DFT results

When Ti(C6H6)2 adsorbed on a silicon-terminated C54 TiSi2(111) surface already carrying 7.7 CH3 per square nanometer (in-plane cell area 1.82 nm²) is calculated with rev-vdW-DF2 (remark: the surface itself rearranges), the r_max(Ti–C), adsorbate-internal bonds is 2.26 angstrom and the adsorbate C–C bond length is 1.43 angstrom.